When InO (I4/mmm) is calculated with DFT (r2SCAN), the strongest Raman line is 241 cm-1, the strongest Raman line percent of area is 93, the strongest Raman line efficiency is 1700 ×10⁻⁹ per cm per sr, the total Raman efficiency is 1800 ×10⁻⁹ per cm per sr and the mean electronic permittivity is 5.25.

When Y4N2Te2S (C2/m) is calculated with DFT (r2SCAN) (remark: without LO-TO splitting), the highest zone-center phonon frequency is 645 cm-1.

When BaPd(SO4)2 (C2/m) is calculated with DFT (r2SCAN), the computed band gap is 1.62 eV.

When holes in TlSmSe2 (R-3m) is calculated with hybrid DFT (HSE06), the Seebeck coefficient at 600 K (doping 1e+18 per cm³) is 418 μV/K, the Seebeck coefficient at 600 K (doping 1e+19 per cm³) is 227 μV/K and the Seebeck coefficient at 600 K (doping 1e+20 per cm³) is 82 μV/K.

We ran r²SCAN+rVV10 and r²SCAN on ordered CdTe0.25Se0.75 (Pmm2) and found that its largest longitudinal e is 0.21 C/m², its largest longitudinal d is 5.0 pC/N, its largest shear d is 8.7 pC/N, its size of hydrostatic d is 0.1 pC/N, its largest longitudinal g is 54.0 mV m/N and its largest thickness coupling k2 is 0.6 %.

When TaN (I4_1md) is calculated with r²SCAN + spin-orbit coupling (remark: The undoped crystal's own electrons and holes change the coefficient by 10 μV/K or more up to 10¹⁸ per cm³ at 600 K and up to 10¹⁹ at 900 K, and the second set's often at heavier doping and lower temperature too. Those values hang on the gap, and on giving electrons and holes the same relaxation time. r2SCAN usually makes a gap too narrow. HSE06 gives these bands a gap of 0.75 eV), the undoped Seebeck coefficient (a, 300 K) is 479 μV/K, the undoped Seebeck coefficient (a, 600 K) is 224 μV/K, the undoped Seebeck coefficient (a, 900 K) is 133 μV/K, the undoped Seebeck coefficient (c, 300 K) is 59 μV/K, the undoped Seebeck coefficient (c, 600 K) is 22 μV/K and the undoped Seebeck coefficient (c, 900 K) is 13 μV/K.

When electrons as charge carriers in Cu3PO4 (P-43m) is calculated with r²SCAN + spin-orbit coupling (remark: The undoped crystal's own electrons and holes change the coefficient by 10 μV/K or more up to 10²⁰ per cm³ at 300 K, up to 10²⁰ at 600 K and up to 10²⁰ at 900 K, and the second set's often at heavier doping and lower temperature too. Those values, of which some even have their sign reversed, hang on the overlap, and on giving electrons and holes the same relaxation time. r2SCAN can close a real gap. HSE06 gives these bands a gap of 1.15 eV), the highest power factor over relaxation time (300 K) is 1.3 ×10¹⁰ W/(m K² s), the highest power factor over relaxation time (600 K) is 4.4 ×10¹⁰ W/(m K² s) and the highest power factor over relaxation time (900 K) is 8.6 ×10¹⁰ W/(m K² s).

When Cs2ReCl6 (Fm-3m) is calculated with r²SCAN+rVV10, the vibrational free energy (50 K) is 26 meV/atom, the vibrational free energy (100 K) is 20 meV/atom, the vibrational free energy (200 K) is -5 meV/atom, the vibrational free energy (298 K) is -41 meV/atom, the vibrational free energy (600 K) is -194 meV/atom and the vibrational free energy (1000 K) is -457 meV/atom.